{"formula": "C adatom on the Rh(111) surface with an initial C areal density of 4.0 nm⁻²", "case": "slab area 1.01 × 10⁻¹⁴ cm² per cell", "xc": "rev-vdW-DF2", "remark": "this method missed its lab check on clean surfaces", "formation energy (reference species: CH4(g), H2(g)) [eV]": 2.04, "change in adsorption energy relative to the clean surface (positive = weaker binding) [eV]": 0.64}
{"formula": "gaseous SiEt(NMe2)", "case": "name: (dimethylamido)(ethyl)silicon", "xc": "ωB97M-V//ωB97X-D3(BJ)", "remark": "not checked against measurements", "IP_vert [eV]": 7.88, "adiabatic ionisation energy [eV]": 7.49}